Computed values

BaCu2Te2 [Pnma] / DFT (PBEsol) / volume: 24.6 Å³ per atom
CaCu3AuAl8 [C2/m] / MACE-MPA-0 (machine-learned potential) / volume: 16.1 Å³ per atom
CaMgGa3 [I-4m2] / DFT (r2SCAN) / volume: 20.6 Å³ per atom
PbSiGe2 [Amm2] / PET-MAD-S 1.6 (machine-learned potential) / volume: 26.4 Å³ per atom